Simulation summary

compound  space group  case  method  theoretical band gap E_g [eV]
GaAl3AsBi3  P3m1, No. 156  in the unit cell of GaAl3AsSb3  HSE06  0.00